{"compound": "conversion of adsorbed RuCl4 and adsorbed silicon into adsorbed RuCl3 and adsorbed SiCl on Ru(0001)", "method": "harmonic transition-state theory on r2SCAN+rVV10//rev-vdW-DF2", "remark": "the same calculation in rev-vdW-DF2 missed its lab check on barriers; close to its periodic image, so may depend on the cell's size", "log10(kf/s⁻¹) at 200 °C, per site at unit coverages": 1.9, "log10(kf/s⁻¹) at 300 °C, per site at unit coverages": 4.0, "log10(kf/s⁻¹) at 400 °C, per site at unit coverages": 5.4, "log10 of the reverse reaction rate per site in s⁻¹ at unit coverages and 300 °C": 6.2}
{"compound": "an N vacancy near the interface of Si4O5N2 on Si(001)", "system": "1.9 Å into the amorphous Si4O5N2 from interface 2, at a site bonded to 3 Si, Fermi level at the VBM of Si, against N2 molecules", "method": "r²SCAN", "remark": "one site in one model; a lower state of another sort isn't counted; not checked against measurements", "defect formation energy E_f for q = 0 [eV]": 4.81}
{"compound": "zinc oxide ZnO", "system": "complex of Al on the Zn site and the Zn vacancy, charge +1, spin 1, about Cs symmetry, nucleus: Zn with 4 O at 1.94 to 2.00 Å, 2.0 Å from the atom with the most spin, mean of 2 alike, the lower in isotropic coupling's size of 2 such", "method": "DD-PBE0 on HSE06 geometries", "CQ(⁶⁷Zn) [MHz]": 16.6, "local spin population from Voronoi analysis [electrons]": 0.006}
{"compound": "Si(100)-(2×1):F with one F on each dimer atom", "system": "etch step (*Si)2(*SiF)Si• + SF6(g) → (*Si)2(*SiF)SiF + SF5(g) (the dangling bond taking F from SF6), periodic surface cell, 1.18 nm² in area", "method": "rev-vdW-DF2//r2SCAN+rVV10", "remark": "r2SCAN+rVV10 missed its lab check on barriers; its electronic state is in doubt; semilocal DFT tends to lower or remove radicals' barriers", "energy barrier of the back reaction from the adsorbed products [eV]": 1.76}
{"compound": "beta-Si3N4", "system": "complex of the N vacancy and H at an interstitial site, charge -3, spin 1/2, on the N site with 3 Si at a mean 1.74 Å, about Cs symmetry, nucleus: Si with 3 N at 1.83 Å and 1 Si at 2.38 Å, 2.38 Å from the atom with the most spin, mean of 2 alike", "method": "r2SCAN on HSE06 geometries", "local spin population from Voronoi analysis [electrons]": 0.189}
{"compound": "subsurface interstitial B under the Rh(111) surface", "system": "1.8 B atoms/nm², most stable site up to 2.15 Å deep", "method": "rev-vdW-DF2", "B vibrational frequency (lowest of three modes, frozen lattice) [cm⁻¹]": 561, "median of the three boron vibration frequencies in the rigid-lattice approximation [cm⁻¹]": 561, "highest of three vibrational eigenfrequencies with only the B atom free to move [cm⁻¹]": 604}
{"compound": "unpassivated MgO(100) surface", "system": "etch step NF3(g) → F (on 1 Mg) + NF2 (on 3 Mg and 1 O) (NF3 breaking its N-F bond), simulation box with 1.41 nm² in-plane area", "method": "HSE06-D3(BJ)//r2SCAN+rVV10", "remark": "not checked against measurements", "E_ads = E(surface + reactant) − E(surface) − E(reactant) [eV]": -0.29, "energy of reaction (infinitely separated reactants to product) [eV]": -0.61}
{"compound": "coincidence interface of Ir(111) with Ti(0001)", "system": "16:13 surface cells in registry, relative rotation 13.9°, titanium strained by 2.7% and 2.7%", "method": "RPBE", "remark": "the same calculation in r2SCAN missed its lab check; an idealized interface; the interface's composition is only metastable", "work of adhesion, Wad [J/m2]": 4.88}
{"compound": "gaseous CHF2I", "system": "name: difluoroiodomethane", "method": "ωB97M-V//ωB97X-D3(BJ)", "I 5p character of the vertically ionized orbital [%]": 98, "root-mean-square radius of the orbital emptied on vertical ionisation [Å]": 1.5}
{"compound": "Cu2O(100) slab with 5.6 bridge-bonded OH per nm² (native Cu oxide model)", "system": "tricarbonyl(trimethylenemethane)ruthenium adsorbed on a full inhibitor layer of aniline (bound by aniline + OH* → C6H6N* + H2O; 4.2 per nm²), less one molecule per cell,, supercell area 1.43 nm², p_gas = 10 Pa", "method": "transition-state theory on r2SCAN+rVV10", "remark": "not checked against measurements; with estimated vibrations", "log10 θeq of the intact molecule at 250 °C, neglecting reactions": -8.0}
{"compound": "MoF6/hydroxylated m-HfO2(-111), OH density 2.3 nm⁻² terminal and 2.3 nm⁻² bridging", "system": "molecular adsorption, coverage 0.76 nm⁻²", "method": "HSE06-D3//r2SCAN+rVV10", "remark": "not checked against measurements; partly dissociated, with a bond stretched by over 18%", "ΔE_ads (negative means binding) [eV]": -2.52}
{"compound": "reaction Ir(CH3C(O)CHC(CH2)O)(CO)2* → Ir(CO)2* + CH3C(O)CHC(CH2)O* on Si-terminated IrSi(011) (axes b < a < c)", "method": "rev-vdW-DF2", "remark": "this method puts whole depositions too far uphill; a bond is so stretched that an adsorbate may be little more than its pieces", "ΔrE for separately adsorbed species [eV]": -1.35}
{"compound": "adsorbed GaCl3 on amorphous InGaZnO4 at an OH coverage of 6.9 groups per nm²", "system": "coverage 0.86 per nm², reacted: split into GaCl2 (on O) and Cl (on Zn), 1 Ga-Cl bond opened", "method": "rev-vdW-DF2//r2SCAN+rVV10", "remark": "not checked against measurements; one small patch, and a learned potential made the glass; counts from the monomer, though the vapour can be largely dimers; the surface is metastable, as it has a lower form; other products may be lower", "E_ads for reactive adsorption from the gas phase (negative if exothermic) [eV]": -2.14}
{"compound": "(110)-oriented W with a (2×1) superstructure of O in threefold hollows (one O per two surface W atoms)", "system": "aniline adsorbed, 1.13 nm² of surface per supercell", "method": "r2SCAN+rVV10", "shift in the slab cell's dipole moment caused by adsorption (positive end towards vacuum counted as positive) [e Å]": 0.58, "Δφ on adsorption [eV]": -0.94, "shift in the adsorption energy due to zero-point vibrations [eV]": 0.08, "adsorption entropy from harmonic vibrational frequencies at 250 °C and 1 bar [J/(mol K)]": -188}
{"compound": "SiMe2(NMe2)2 adsorbed on α-cristobalite SiO2(101) with 2.4 OSiMe3 and 2.4 OH per nm²", "system": "molecular adsorption, coverage 0.61 nm⁻²", "method": "r2SCAN+rVV10", "remark": "one of several forms of this termination", "shortest O-H···N hydrogen bond length, from surface H to acceptor N [Å]": 1.71, "largest change in silicon-nitrogen bond length on adsorption [Å]": 0.044, "largest change in carbon-nitrogen bond length on adsorption [Å]": 0.027}
{"compound": "the reaction SiH3N(CH3)2* → SiH2N(CH3)2* + H* on Si-terminated CoSi2(111)", "method": "rev-vdW-DF2", "remark": "the saddle is mainly another motion than the bond's breaking", "Si-H bond length in the transition state (breaking bond) [Å]": 1.52, "ν_imag of the transition state (magnitude, slab frozen) [cm⁻¹]": 232, "q_Bader(ads) at the TS [e]": -0.04, "ΔZPE‡ (forward) [eV]": -0.05}
{"compound": "gaseous Mo(PF3)2⁻", "system": "doublet, anion of: bis(trifluorophosphine)molybdenum", "method": "ωB97M-V//ωB97X-D3(BJ)", "E_elec(S = 3/2) − E_elec(S = 1/2) [eV]": 0.36}
{"compound": "aluminum arsenide AlAs", "system": "complex of the As vacancy and H at an interstitial site, lowest-energy configuration for each charge state", "method": "r²SCAN", "remark": "not checked against measurements", "(2+/0) level relative to the valence band maximum [eV]": 0.65, "d(ET − EV)/dp, +2/0 level [meV/GPa]": -77, "d(EC − ET)/dp, +2/0 level [meV/GPa]": 57}
{"compound": "near-interfacial V_O in an amorphous SiO2/InGaZnO4 bilayer, both layers amorphous", "system": "3.2 Å from interface 1 in a-SiO2, coordinated by 2 Si", "method": "HISS", "remark": "one site in one model; shallow levels aren't counted; includes a wider rearrangement of the stack", "stable defect charge from VBM to CBM of amorphous InGaZnO4 [e]": 2}
{"compound": "gas-phase ligand exchange Zn(CH3)2 + Zn(C2H5)2 → Zn(C2H5)(CH3) + Zn(C2H5)(CH3)", "method": "transition-state theory with Eckart tunneling on ωB97M-V//ωB97X-D3(BJ)", "remark": "not checked against measurements", "log10 of the reaction efficiency k/k_coll at 100 °C in the high-pressure limit": -7.4, "log10 of the reaction efficiency k/k_coll at 200 °C in the high-pressure limit": -6.9, "log10 of the reaction efficiency k/k_coll at 300 °C in the high-pressure limit": -6.6, "log10 of the reaction efficiency k/k_coll at 400 °C in the high-pressure limit": -6.4}
{"compound": "Al(CH3)2Cl(a) → Al(CH3)2(a) + Cl(a) on IrAl(110)-Al/Ir", "method": "rev-vdW-DF2", "Al-Cl bond length in the transition state (breaking bond) [Å]": 4.57, "ν_imag of the transition state (magnitude, slab frozen) [cm⁻¹]": 53, "q_Bader(ads) at the TS [e]": 0.55, "ΔZPE‡ (forward) [eV]": -0.02}
{"compound": "Mo", "space_group": "Im-3m", "system": "La on Mo's site at the top of the slip by 1/2[11-1] on (112)", "method": "r²SCAN", "Bader charge of La at the site nearest the fault plane [e]": 0.68, "nearest-neighbour distance of La at the site closest to the fault plane [Å]": 2.797, "Bader charge on La in the bulk-like region far from the fault [e]": 0.41, "distance between La and its closest neighboring atom, far from the fault [Å]": 2.78, "ΔV_rel at a site remote from the fault plane [Å3]": 8.6}
{"compound": "w-Al0.67Sc0.33N(0001) capacitor (Au(111) electrodes, shorted, V = 0)", "system": "8-cation-layer monodomain film, zigzag-chain ordering of the minority cation, abrupt interfaces, face-centered cubic gold strained to match", "method": "PBEsol on r2SCAN+rVV10 geometries", "remark": "the same calculation in HSE06 missed its lab check; an electrode reconstructed", "electron barrier height for polarization directed away from the interface [eV]": 1.78, "electron Schottky barrier height with polarization pointing toward the interface [eV]": 1.16, "Schottky barrier for holes ΦBp (P away from the contact) [eV]": 0.80, "hole barrier height for polarization directed toward the interface [eV]": 1.42}
{"compound": "gaseous MoH2⁻", "system": "sextet, anion of: molybdenum dihydride", "method": "r2SCAN-D4//ωB97X-D3(BJ)", "remark": "the quartet is spin-contaminated, so the true gap may differ much", "electronic energy of the S = 3/2 state relative to the S = 5/2 state [eV]": 0.58}